Simulation summary

Q: What does DFT-r2SCAN give for ordered TaCoGe₀.₅Si₀.₅ (I4̄2d, no. 122)?
A: The modulus of rigidity is 121 GPa and the Young's modulus of elasticity is 305 GPa.

Q: What does DD-r2SCANH with spin-orbit coupling give for Pb₂O₃ (R3̄, no. 148)?
A: The theoretical energy band gap is 3.07 eV.